First-principles data

clean Ru(0001), HfCl4 adsorbed on a full inhibitor layer of acetone (bound by acetone → C3H5O* + ½ H2; 4.4 per nm²), less one molecule per cell,, supercell area of 1.57 nm² by transition-state theory on r2SCAN+rVV10 (remark: not checked against measurements; with estimated vibrations) → Arrhenius parameter Ea of molecular desorption at 250 °C 1.32 eV, log₁₀ of the Arrhenius prefactor for desorption of the intact molecule, in s⁻¹, at 250 °C 17.6, base-10 logarithm of the rate constant for desorption of the intact molecule in s⁻¹ at 150 °C 1.8, base-10 logarithm of the rate constant for desorption of the intact molecule in s⁻¹ at 250 °C 4.9, base-10 logarithm of the rate constant for desorption of the intact molecule in s⁻¹ at 350 °C 6.9
non-crystalline SiO₂ with 4.1 surface OH groups per square nanometer, (1,3-cyclohexadiene)(methylcyclopentadienyl)iridium adsorbed, supercell area of 1.45 nm² by transition-state theory on HSE06-D3(BJ)//r2SCAN+rVV10 (remark: not checked against measurements; one patch of a glass that a learned potential made; the slab has a lower form) → Arrhenius parameter Ea of molecular desorption at 250 °C 1.06 eV, base-10 logarithm of the rate constant for desorption of the intact molecule in s⁻¹ at 150 °C 5.3, base-10 logarithm of the rate constant for desorption of the intact molecule in s⁻¹ at 250 °C 7.7, base-10 logarithm of the rate constant for desorption of the intact molecule in s⁻¹ at 350 °C 9.3, base-10 logarithm of the rate constant for desorption of the intact molecule in s⁻¹ at 450 °C 10.5
clean (100)-oriented TiN surface, MoCl5 adsorbed on a full inhibitor layer of 1,2-ethanedithiol (bound by ethanedithiol → C2H5S2* + ½ H2; 3.4 per nm²), supercell area of 1.78 nm² by transition-state theory on optB88-vdW//r2SCAN+rVV10 (remark: not checked against measurements; it binds more strongly between the inhibitors; its electronic state is in doubt; the adsorbed precursor is ionized, so this holds only at about one per cell; the reference layer relaxed to a lower form; with estimated vibrations) → Arrhenius parameter Ea of molecular desorption at 400 °C 1.60 eV, base-10 logarithm of the rate constant for desorption of the intact molecule in s⁻¹ at 250 °C 1.4, base-10 logarithm of the rate constant for desorption of the intact molecule in s⁻¹ at 400 °C 4.9, base-10 logarithm of the rate constant for desorption of the intact molecule in s⁻¹ at 550 °C 7.1
non-crystalline HfO₂ with 6.7 surface OH groups per square nanometer, tetrakis(dimethylamido)hafnium adsorbed on a full inhibitor layer of pinacolborane (bound by HBpin + H* → BC6H12O2* + H2; 3.3 per nm²), less one molecule per cell,, supercell area of 1.19 nm² by transition-state theory on optB88-vdW//r2SCAN+rVV10 (remark: not checked against measurements; one patch of a glass that a learned potential made; with estimated vibrations) → Arrhenius parameter Ea of molecular desorption at 250 °C 1.19 eV, base-10 logarithm of the rate constant for desorption of the intact molecule in s⁻¹ at 150 °C 5.0, base-10 logarithm of the rate constant for desorption of the intact molecule in s⁻¹ at 250 °C 7.7, base-10 logarithm of the rate constant for desorption of the intact molecule in s⁻¹ at 350 °C 9.5
clean W(110), tris(cyclopentadienyl)lanthanum adsorbed on a full inhibitor layer of aniline (bound by aniline → C6H6N* + ½ H2; 2.7 per nm²), less one molecule per cell,, supercell area of 1.48 nm² by transition-state theory on r2SCAN+rVV10 (remark: not checked against measurements; with estimated vibrations) → Arrhenius parameter Ea of molecular desorption at 250 °C 2.11 eV, log₁₀ of the Arrhenius prefactor for desorption of the intact molecule, in s⁻¹, at 250 °C 19.6, base-10 logarithm of the rate constant for desorption of the intact molecule in s⁻¹ at 150 °C -5.6, base-10 logarithm of the rate constant for desorption of the intact molecule in s⁻¹ at 250 °C -0.7, base-10 logarithm of the rate constant for desorption of the intact molecule in s⁻¹ at 350 °C 2.5